gas-phase reaction [CuBr]2 → 2 CuBr / CCSD(T)//PBE0-D3(BJ) (remark: not checked against measurements) / dissociation enthalpy at 298 K: 233.8 kJ/mol
fluorinated α-Al2O3(0001), with 15.3 F per nm², reaction Al* + F* + H2(g) → AlH* + HF(g) at a top Al atom (originally bonded to 3 O and 3 F), 1.37 nm² cell / RPBE//r2SCAN+rVV10 (remark: not checked against measurements) / reaction energy of the ligand's uptake: 1.68 eV
the Si vacancy on Si-terminated fluorite NiSi2(111), ideal cut, lowest-energy termination / r²SCAN (remark: this method missed its lab check on pure metals' adatoms; this ideal face wouldn't be stable in equilibrium) / migration barrier: 1.08 eV
Mo(110) (bare) vs. AlN(0001) (top Al atoms: 75% NH2, 25% NH3), initial uptake of MoO2Cl2 after the inhibitor butylphosphonic acid (100 Pa; a layer with a one-molecule gap in each cell wherever it stays), precursor at 10 Pa / transition-state theory on r2SCAN+rVV10 (no better than guessing on published processes) (remark: this method missed its lab check on sticking probabilities; first steps on ideal surfaces, not a film's selectivity; the limits are for a further step that takes 1 s or no time; this approach missed its lab check on selectivity) / lower limit of log10 of the uptake rate on Mo(110) over that on AlN (250 °C): -5.9 / upper limit of log10 of the uptake rate on Mo(110) over that on AlN (250 °C): -2.6
gaseous SeCl, name: selenium monochloride / binary-encounter-Bethe (BEB) theory on Hartree-Fock orbitals with an ωB97M-V threshold (remark: not checked against measurements) / electron-impact ionization rate coefficient (Maxwellian electrons, kT = 2 eV): 2.5e-16 m³/s / electron-impact ionization rate coefficient (Maxwellian electrons, kT = 3 eV): 1.9e-15 m³/s / electron-impact ionization rate coefficient (Maxwellian electrons, kT = 5 eV): 1.2e-14 m³/s / electron-impact ionization rate coefficient (Maxwellian electrons, kT = 10 eV): 5.6e-14 m³/s
monoclinic Al7BN8 (space group Cm), Y substituting for Al, an ordered alloy, on the 4b site with 4 N neighbours at a mean 1.90 Å / HSE (remark: the carriers may be the host's own; a further charge may be stable) / lowest stable charge: -2 e
e + C2H3Cl → CH2 + CHCl+ + 2e (dissociative ionization, gas phase), parent molecule: chloroethylene / B2GP-PLYP-D3(BJ)//ωB97X-D3(BJ) (remark: this method's mean absolute error is over its lab check's limit) / thermochemical threshold energy at 0 K: 16.06 eV
methylated amorphous SiO2 (a model of SiOCH), with 2.8 Si-CH3 and 1.4 OH per nm², reaction [C4H12NSi]* + Ru(tmm)(CO)3 → [C4H12NSi]Ru(tmm)(CO)2* + CO (Ru(tmm)(CO)3 = tricarbonyl(trimethylenemethane)ruthenium) at a full inhibitor layer of bis(dimethylamino)dimethylsilane (bound by SiMe2(NMe2)2 + H* → SiC4H12N* + C2H7N; 0.7 per nm²), 1.45 nm² cell / ωB97M-V//r2SCAN+rVV10 (remark: not checked against measurements; an unconfirmed saddle; one patch of a glass that a learned potential made; the slab may have a lower form) / transition-state energy (relative to the separated reactants): 1.23 eV / activation barrier (from the adsorbed state): 1.85 eV